Calculations on HfZr$_7$S$_4$ (No. 36) (distant dopant pair) with LDA yield a density of states within about 0.4 eV of the Fermi level of 0.588 states/eV per atom.
Calculations on substitutional nickel (Ni$_{\mathrm{Ru}}$) in fcc ruthenium (1 out of 27) with r²SCAN yield a density of states within about 0.4 eV of the Fermi level of 1.008 states/eV per atom.
With HISS, we obtain for neutral calcium on the platinum site (Ca$_{\mathrm{Pt}}$) (next to 2 Ca and 5 La) in CaLa$_3$Pt$_2$ (No. 26) (simulation box of 24 atoms) a density of states within about 0.4 eV of the Fermi level of 0.729 states/eV per atom.
Calculations on an arsenic dopant on a silicon site (As$_{\mathrm{Si}}$) in SrPt$_2$CuSi$_2$ (No. 164) (1 out of 8) with r²SCAN yield a density of states within about 0.4 eV of the Fermi level of 0.334 states/eV per atom.
Calculations on a neutral nickel monovacancy (V$_{\mathrm{Ni}}$) in PdNiIn$_2$ (No. 225) (simulation box of 32 atoms) with r²SCAN yield a density of states within about 0.4 eV of the Fermi level of 0.408 states/eV per atom.
With PBEsol, we obtain for Zr$_2$Nb (No. 129) a density of states within about 0.4 eV of the Fermi level of 1.444 states/eV per atom.
With HISS, we obtain for a tin dopant on a gallium site (Sn$_{\mathrm{Ga}}$) in Sc$_4$RuCu$_2$Ga (No. 166) (1 out of 4) a density of states within about 0.4 eV of the Fermi level of 0.458 states/eV per atom.
Calculations on Zr substituting for Cr (12-fold site) in Cr23C6 (Fm-3m) (1 in 23) with r²SCAN yield a density of states within about 0.4 eV of the Fermi level of 0.809 states/eV per atom.
With PBEsol, we obtain for Yb$_3$InC (No. 221) a density of states within about 0.4 eV of the Fermi level of 5.235 states/eV per atom.
With HSE06, we obtain for PdNi$_7$Ge$_2$Si$_6$ (No. 6) a density of states within about 0.4 eV of the Fermi level of 0.223 states/eV per atom.
Calculations on an aluminum dopant on a magnesium site (Al$_{\mathrm{Mg}}$) in MgLa$_4$Zn (No. 123) (1 out of 4) with rev-vdW-DF2 yield a density of states within about 0.4 eV of the Fermi level of 1.184 states/eV per atom.
Calculations on InGaAl3O8 (Cm) with r²SCAN+D4 yield a density of states within about 0.4 eV of the Fermi level of 0.415 states/eV per atom.
With r²SCAN+SOC, we obtain for a neutral Zr-on-Al antisite (site 1 of 4) in YZr3Al8 (P3m1) (36-atom cell) a density of states within about 0.4 eV of the Fermi level of 0.451 states/eV per atom.
Calculations on a bromine dopant on a sulfur site (Br$_{\mathrm{S}}$) (4-fold site) in trivanadium tetrasulfide (V$_3$S$_4$) (No. 176) (doped with 12.5% bromine) with r²SCAN yield a density of states within about 0.4 eV of the Fermi level of 0.411 states/eV per atom.
With rev-vdW-DF2, we obtain for a platinum dopant on a nickel site (Pt$_{\mathrm{Ni}}$) in PdNi$_2$Ge$_4$ (No. 166) (1 out of 8) a density of states within about 0.4 eV of the Fermi level of 0.363 states/eV per atom.
Calculations on Mg3LaAl8 (P3m1) with r²SCAN+SOC yield a density of states within about 0.4 eV of the Fermi level of 0.389 states/eV per atom.
With r²SCAN+SOC, we obtain for a neutral ruthenium monovacancy (V$_{\mathrm{Ru}}$) in K$_2$NbRuO$_6$ (No. 225) (simulation box of 40 atoms) (remark: doubtful) a density of states within about 0.4 eV of the Fermi level of 0.470 states/eV per atom.
Calculations on a chromium dopant on a niobium site (Cr$_{\mathrm{Nb}}$) in TaNbMo$_6$ (No. 123) (1 out of 4) with HSE06 yield a density of states within about 0.4 eV of the Fermi level of 0.398 states/eV per atom.
Calculations on Sc substituting for Nb in Nb3Te4 (P63/m) (8.33% Sc) with HSE06 yield a density of states within about 0.4 eV of the Fermi level of 0.229 states/eV per atom.
Calculations on a neutral bismuth monovacancy (V$_{\mathrm{Bi}}$) (site 1 of 3) in La$_2$RhAgBi$_4$ (No. 115) (simulation box of 32 atoms) with vdW-DF-cx yield a density of states within about 0.4 eV of the Fermi level of 0.645 states/eV per atom.
With r²SCAN, we obtain for a chlorine dopant on a selenium site (Cl$_{\mathrm{Se}}$) (site 4 of 4) in VMo$_2$NbSe$_8$ (No. 187) (1 out of 24) (remark: doubtful: a missing or small moment may come from starting with too little spin, or none) a density of states within about 0.4 eV of the Fermi level of 0.257 states/eV per atom, a spin polarisation near the Fermi level of -1.49 % and a net spin moment of the cell of 3.006 μB.
With PBEsol, we obtain for Cd substituting for Ge in Fe3Ge (Pm-3m) (1 in 8) a density of states within about 0.4 eV of the Fermi level of 0.806 states/eV per atom, a spin polarisation near the Fermi level of -49.65 %, a net spin moment of the cell of 51.94 μB and a largest spin moment on one atom of 2.244 μB.
With r²SCAN, we obtain for Zr4CoNi3Si4 (Pm) a density of states within about 0.4 eV of the Fermi level of 0.559 states/eV per atom and an energy of mixing from ZrCoSi and ZrNiSi in the Pnma structure of 4.923 meV/atom.
With r²SCAN+D3(BJ), we obtain for Ta$_3$V$_2$CN$_4$ (No. 187) a density of states within about 0.4 eV of the Fermi level of 0.386 states/eV per atom.
Calculations on Zr$_2$Pd$_9$Al (No. 123) with mBEEF yield a density of states within about 0.4 eV of the Fermi level of 0.369 states/eV per atom.
With r²SCAN+SOC, we obtain for a silicon dopant on a germanium site (Si$_{\mathrm{Ge}}$) in Ca$_3$PdIn$_3$Ge$_2$ (No. 157) (1 out of 6) (remark: doubtful: the k-mesh, or the interpolation on it, may be too coarse) a density of states within about 0.4 eV of the Fermi level of 0.310 states/eV per atom.
With r²SCAN+D3(BJ)-ATM, we obtain for Li$_4$IrO$_5$ (No. 87) a density of states within about 0.4 eV of the Fermi level of 0.474 states/eV per atom.
With r²SCAN+rVV10, we obtain for a gold dopant on a copper site (Au$_{\mathrm{Cu}}$) (site 4 of 5) in CoCu$_7$ (No. 10) (1 out of 28) a density of states within about 0.4 eV of the Fermi level of 0.398 states/eV per atom, a spin polarisation near the Fermi level of -29.26 %, a net spin moment of the cell of 7.125 μB and a largest spin moment on one atom of 1.861 μB.
Calculations on TiAg$_3$Zn$_{12}$ (No. 123) with PBEsol yield a density of states within about 0.4 eV of the Fermi level of 0.291 states/eV per atom.
With PBEsol, we obtain for paolovite (Pd$_2$Sn) a density of states within about 0.4 eV of the Fermi level of 0.350 states/eV per atom.
Calculations on a hafnium dopant on a zirconium site (Hf$_{\mathrm{Zr}}$) in ZrTaC$_2$ (No. 166) (1 out of 8) with BEEF-vdW yield a density of states within about 0.4 eV of the Fermi level of 0.266 states/eV per atom.
Calculations on a neutral silver monovacancy (V$_{\mathrm{Ag}}$) in ScPd$_9$Ag$_2$ (No. 123) (simulation box of 24 atoms) with r²SCAN yield a density of states within about 0.4 eV of the Fermi level of 0.833 states/eV per atom.